Ba4ZrTi3O12 (space group R-3m)
functional: HSE06
calculated least direct gap: 3.64 eV
calculated band gap with spin-orbit coupling: 3.64 eV

tetragonal La4Ag3Si (space group P4/mmm)
functional: r2SCAN
states at the Fermi level per eV per atom of its element (La 5d): 1.02
states at the Fermi level per eV per atom of its element (La 4f): 0.11
states at the Fermi level per eV per atom of its element (Ag 4d): 0.068
states at the Fermi level per eV per atom of its element (Si 3p): 0.35

Y2(SeO4)3 (space group R-3c)
functional: r2SCAN
formation energy: -1.72 eV/atom

Sr2CuOsO6 (space group I4/m)
functional: r2SCAN
shear modulus: 51.8 GPa
Young's modulus: 138 GPa
Poisson ratio: 0.33
density: 7.11 g/cm³
hydrostatic bulk modulus: 135 GPa
universal anisotropy index: 0.53

Ba14Au6N3 (space group P3m1)
functional: r2SCAN
mean Bader basin volume (Ba): 34.6 Å³
mean Bader basin volume (Au): 49.1 Å³
mean Bader basin volume (N): 23.0 Å³

triclinic PbUF7 (space group P-1)
functional: r2SCAN+rVV10
formation energy: -3.43 eV/atom

monoclinic Ni7Pd3 (space group C2/m)
functional: r2SCAN
calculated band gap: 0.00 eV

rhombohedral Ca3Cu8Zn (space group R3m)
functional: r2SCAN
nearest neighbours (Cu–Cu): 2.51 Å
nearest neighbours (Cu–Zn): 2.83 Å
nearest neighbours (Ca–Cu): 2.85 Å

monoclinic Na2UHfN4 (space group P2/m)
functional: r2SCAN
nearest neighbours (U–N): 2.13 Å
nearest neighbours (Hf–N): 2.19 Å
nearest neighbours (Na–N): 2.55 Å

tetragonal Zr2Ti5Ni2Zn (space group P4/mbm)
functional: r2SCAN
formation energy: -0.20 eV/atom

hexagonal TiMnPt6 (space group P63/mmc)
functional: r2SCAN
quadrupole coupling size (Mn): 0.917 MHz
highest NQR line (Mn): 0.274 MHz

triclinic Fe4O3F5 (space group P-1)
functional: r2SCAN+U
volume: 11.3 Å³/atom